{"formula": "Li4TeO5", "sg": "No. 2", "xc": "DFT-PBEsol", "longest Li bond length in the first coordination shell [Å]": 2.406}
{"formula": "olivine FeLiPO4", "case": "-0.5% biaxial strain parallel to (001)", "xc": "DFT-PBEsol", "longest Li bond length in the first coordination shell [Å]": 2.193, "lattice strain Δd/d0 of the (001) planes [%]": 0.327}
{"formula": "ordered Na0.5Li0.5C", "sg": "No. 15", "case": "-0.75% biaxial strain parallel to (001)", "xc": "DFT-PBE", "longest Li bond length in the first coordination shell [Å]": 2.406, "lattice strain Δd/d0 of the (001) planes [%]": 0.717}
{"formula": "ordered LiCl0.75Br0.25", "sg": "No. 12", "case": "+1.2% biaxial strain parallel to (010)", "xc": "DFT-PBEsol", "longest Li bond length in the first coordination shell [Å]": 2.668, "lattice strain Δd/d0 of the (010) planes [%]": -0.636}